## Mn6Te5S in R3, #146
DFT-PBEsol results
largest spin moment on one atom: 3.726 μB